DFT results

The reaction HfCl4 → HfCl3* + Cl* at a full inhibitor layer of 1,2,4-triazole (bound by triazole + OH* → C2H2N3* + H2O; 4.2 per nm²), less one molecule per cell, on amorphous HfO2 with 6.7 OH per nm² (1.19 nm² cell) was studied in HSE06-D3(BJ)//r2SCAN+rVV10 (remark: not checked against measurements; one patch of a glass that a learned potential made), where its reaction energy (from the separated reactants to the adsorbed products) equals -1.67 eV.